Simulation summary

[r²SCAN on HSE06 geometries] c-boron nitride, titanium atom occupying a boron lattice site, charge -1, spin 1, about Td symmetry, nucleus: B with 4 N at 1.53 to 1.57 Å, 5.13 Å from the atom with the most spin, mean of 12 alike: ¹¹B quadrupolar coupling constant C_Q = -0.25 MHz, Voronoi atomic spin population ρ = 0.002 electrons
[r²SCAN+rVV10] ZrO2 + 6.25 at.% Ca + 12.5 at.% Nb (cation basis), orthorhombic Pbca, antipolar, σ = 0, single SQS configuration, Zr26Nb4Ca2O64 (remark: not checked against measurements): relative energy (polar Pca2_1 phase = 0) = -10.6 meV per formula unit
[r2SCAN meta-GGA] Mo-substituted ZnO (P63mc, Zn-site dopant fraction 1.39%, dopant density 5.9×10²⁰ cm⁻³), periodic doping, neutral charge state, lattice vectors held at pristine r2SCAN values, 3m symmetry at the dopant, SOC off (remark: the same calculation in HSE06 missed its lab check): m*_opt ∥ c (undoped host, rigid bands, same n) = 0.457 m₀, optical effective mass for E ⊥ c (pure host, rigid bands, equal electron count) = 0.477 m₀
[HISS] monoclinic zirconium oxide, nitrogen at an interstitial site, net magnetization 0 μB (q = +5), 1 μB (q = +4), metastable geometry for q = +5 (remark: one charge is never the lowest (negative U); an unsure charge correction; the host itself traps this carrier about as well; this method missed its lab check): (5+/4+) CTL above the VBM = 0.72 eV, (5+/4+) CTL below the CBM = 5.41 eV
[HSE06 hybrid DFT] monoclinic HfO2 in P21/c, F on O's site next to Si on Hf's site, charge 0, spin 1/2, on the O site with 3 Hf at a mean 2.08 Å, about C1 symmetry, nucleus: F with 2 Hf at 2.07 to 2.19 Å, part of the defect, 2.54 Å from the atom with the most spin (remark: in a test radical the isotropic part was over 25% off the all-electron value): ¹⁹F isotropic hfc constant = 340 MHz, ¹⁹F axial hyperfine parameter (A∥ − a_iso)/2 = 35.5 MHz
[LC-ωPBE-D3(BJ)/SMD//B3LYP-D4] aqueous hydrolysis of [BF3-F]⁻ at its B–F bond with the help of HF, adduct-free direct pathway, 1 M etchant, 3 added explicit waters (remark: this method missed its lab check): largest free energy barrier at 25 °C measured from the reactants or any preceding minimum = 151.9 kJ mol⁻¹, decadic logarithm of the Eyring–Polanyi rate per bond in s⁻¹ at 25 °C with etchant at 1 mol dm⁻³ = -13.8
[PBE0-D3(BJ) on r²SCAN+rVV10 geometries] Si40O70 model of amorphous SiOₓ with x = 1.75, reaction Si-Si + NH3 → Si-NH2 + H-Si of one molecule with one Si-Si bond, attack at Si bearing 3 O and 1 Si, leaving Si bearing 3 O and 1 Si at 107°, 110° and 112° to the reacting bond, one 2.37 Å bond chosen for low transition-state energy (remark: not checked against measurements; the glass is a bond-switching model): energy of the molecular precursor state relative to the gas-phase molecule plus the empty glass = -0.64 eV
[PBEsol on HSE06 geometries] Si3N4/Al0.25Ga0.75N structure with polar interfaces, N vacancy (charge +1; 2.3 Å into the amorphous Si3N4 from the interface at the N face (000-1) of Al0.25Ga0.75N; nearest its centre are H at 1.3 Å, N at 1.6 Å and Si at 1.8 Å) in a stack (remark: atoms' shifts narrowly missed their lab check; one small model of the interface; includes a wider rearrangement of the stack; a bond of the stack has broken; a lower structure may be missing): N 1s ΔBE due to the defect (initial state, single atom, r = 2.6 Å from the defect centre) = 1.53 eV, N 1s ΔBE due to the defect (initial state, single atom, r = 2.7 Å from the defect centre) = 0.13 eV, N 1s ΔBE due to the defect (initial state, single atom, r = 2.9 Å from the defect centre) = -0.17 eV, N 1s ΔBE due to the defect (initial state, single atom, r = 3.1 Å from the defect centre) = 0.65 eV, N 1s ΔBE due to the defect (initial state, single atom, r = 3.5 Å from the defect centre) = 0.09 eV, defect-induced N 1s core-level binding energy shift (initial-state approximation, single atom at 3.6 Å from the defect centre, 3rd highest in value of 3 groups there) = 0.12 eV